Q: What does rev-vdW-DF2 give for SiH3N(CH3)2 adsorbed on Mo(111) (remark: some starts fell apart, so it may be short-lived)?
A: The shortest N–Mo bond length between adsorbate and surface is 2.31 Å, the shortest Si–Mo bond length between adsorbate and surface is 2.51 Å, the shortest H–Mo bond length between adsorbate and surface is 1.87 Å, the r$_{max}$(C–N), adsorbate-internal bonds is 1.49 Å, the adsorbate N–Si bond length is 1.86 Å and the r$_{max}$(Si–H), adsorbate-internal bonds is 1.79 Å.